First-principles data

Formula	Symmetry	Case	Theory	Result
InGaPSb	#156	-	DFT-r2SCAN	frequency of the lowest Γ-point optical mode (negative values denote imaginary frequencies) 41.11 1/cm; orientation-averaged phonon thermal conductivity at room temperature 8.877 W m-1 K-1; κph(300 K) perpendicular to the c axis 9.337 W m-1 K-1; lattice thermal conductivity (κxx + κyy + κzz)/3 at room temperature with one isotope per element 8.930 W m-1 K-1
L12-ordered CrPt3	-	-	SevenNet-l3i5 (machine-learned potential)	frequency of the lowest Γ-point optical mode (negative values denote imaginary frequencies) 117.2 1/cm
Al2NP	#160	-4.5% (0001) biaxial strain	DFT-PBEsol	frequency of the lowest Γ-point optical mode (negative values denote imaginary frequencies) 141.2 1/cm
RbMg4Sb3	#123	-	DFT-PBEsol	frequency of the lowest Γ-point optical mode (negative values denote imaginary frequencies) 40.93 1/cm